Pt₂Nb₃Hf₃ in Pmm2, -4.5% uniaxial deformation along [010], cell otherwise fixed by PET-OMAD-S (machine-learned potential) -> energy relative to the unstrained cell 35.68 meV/atom, uniaxial stress, positive in tension -14.97 GPa
Ge3O4 in Pbam by HSE -> theoretical band gap 2.3 eV